Computed values

When MoFe3Ni12 (space group P4/mmm) is calculated with r²SCAN, the μ_0M_s is 1.09 T and the spin polarization at the Fermi level is -27 %.
When lithium americium bromide (LiAm2Br6) (space group C2/m) is calculated with r2SCAN+rVV10, the μ_0M_s is 0.53 T and the spin polarization at the Fermi level is 100 %.
When europium gallium arsenide (Eu3Ga2As4) (space group C2/c) is calculated with r2SCAN+rVV10, the μ_0M_s is 1.08 T and the spin polarization at the Fermi level is 100 %.
We ran r²SCAN on CaZrRuO6 (space group P-31c) and found that its μ_0M_s is 0.20 T and its spin polarization at the Fermi level is 100 %.